Simulation summary

DFT-LDA predicts that W2VSi2Ge (Cmmm, #65) (remark: doubtful: it includes the strain energy of another functional's geometry) has a heat of formation of 0.07 eV/atom.
HSE06+BSE predicts that strontium carbide (C2/m, #12) has an EB of the lowest-lying direct exciton of 0.880 eV and a n(589 nm) with excitonic effects of 1.978.
evGW@r²SCAN gives Rb2TlInBr4 (P2/m) (on the lattice of K2TlInBr4) a calculated Eg (direct) of 4.846 eV.
MACE-MPA-0 (machine-learned potential) gives Sr3CaSiGeO8 (C2, #5) a volume per atom of 15.7 Å^3/atom.